First-principles data

formula	system	method	remark	surface energy relative to the bulk and H2 molecules [J/m²]
4H-silicon carbide (10-10)	5.3 Å thick hydrogen-passivated film	RPBE+D3	doubtful: it includes the strain energy of another functional's geometry	0.193
2H-germanium (10-11)	14.0 Å thick hydrogen-passivated film	PBE	-	0.398